Calculated properties

| formula | system | functional | remark | thermochemical threshold E$_{th}$(0 K) [eV] |
|---|---|---|---|---|
| the gas-phase ion-pair formation e⁻ + OsO4 → OsO3⁺ + O⁻ + e⁻ | - | r²SCAN-D4//ωB97X-D3(BJ) | not checked against measurements | 14.50 |
| gas-phase dissociative ionization e⁻ + GeMe2I2 → GeMe2I + I⁺ + 2 e⁻ | - | r²SCAN-D4//ωB97X-D3(BJ) | not checked against measurements | 13.22 |
| dissociative electron capture by gaseous MoO$_{2}$F$_{2}$ to give MoO$_{2}$F⁻ and atomic fluorine | - | ωB97M-V//ωB97X-D3(BJ) | not checked against measurements | 3.22 |
| gas-phase electron-impact dissociative ionization CF$_{2}$ClCF$_{2}$Cl + e⁻ → Cl⁺ + CF$_{2}$ClCF$_{2}$ + 2e⁻ | parent molecule: 1,2-dichlorotetrafluoroethane | PBE0-D3(BJ)//ωB97X-D3(BJ) | - | 16.43 |
| gas-phase dissociative electron attachment e⁻ + AlPhCl2 → AlPhCl + Cl⁻ | - | CCSD(T)//ωB97X-D3(BJ) | not checked against measurements | 1.62 |
| gas-phase dissociative ionization e⁻ + AlMe2(OSiH3) → AlMe(OSiH3)⁺ + CH3 + 2 e⁻ | - | PBE0-D3(BJ)//ωB97X-D3(BJ) | not checked against measurements | 10.01 |
| gas-phase dissociative ionization e⁻ + Co(allyl)(CO)3 → Co(allyl)(CO)2 + CO⁺ + 2 e⁻ | - | B2GP-PLYP-D3(BJ)//ωB97X-D3(BJ) | not checked against measurements | 15.63 |
| ionizing electron–SeO(OH) collision producing SeO + OH⁺ + 2e in the gas phase | - | r²SCAN-D4//ωB97X-D3(BJ) | not checked against measurements | 15.53 |
| dissociative electron capture by gaseous WOBr to give WO⁻ and atomic bromine | - | CCSD(T)//ωB97X-D3(BJ) | not checked against measurements; some of this molecule's thresholds have a large triples correction | 2.79 |
| dissociative ionization of gaseous IrCl₂(OH) to IrCl₂⁺ + OH + 2e⁻ by electron impact | - | CCSD(T)//ωB97X-D3(BJ) | not checked against measurements; a ground state's spin is unsure | 12.58 |
| the gas-phase ion-pair formation e⁻ + TiI2 → TiI⁺ + I⁻ + e⁻ | - | ωB97M-V//ωB97X-D3(BJ) | not checked against measurements | 7.42 |
| gas-phase dissociative electron attachment e⁻ + SiCpH → SiCp⁻ (rearranged) + H | - | B2GP-PLYP-D3(BJ)//ωB97X-D3(BJ) | not checked against measurements; a ground state's spin is unsure | 2.47 |
| gas-phase dissociative ionization e⁻ + GaMe2(acac) → GaMe2 + acac⁺ (rearranged) + 2 e⁻ | acac: acetylacetonato | PBE0-D3(BJ)//ωB97X-D3(BJ) | not checked against measurements | 12.94 |
| the gas-phase ion-pair formation e⁻ + Si(GeH3)(OMe)3 → Si(GeH3)(OMe)2⁺ + OCH3⁻ + e⁻ | - | PBE0-D3(BJ)//ωB97X-D3(BJ) | not checked against measurements | 9.42 |
| electron-induced heterolytic cleavage TaClBr → TaBr⁺ + Cl⁻ in the gas phase | - | r²SCAN-D4//ωB97X-D3(BJ) | not checked against measurements; a ground state's spin is unsure | 8.95 |
| gas-phase electron-impact dissociative ionization CFBrI$_{2}$ + e⁻ → Br⁺ + CFI$_{2}$ + 2e⁻ | - | PBE0-D3(BJ)//ωB97X-D3(BJ) | - | 14.12 |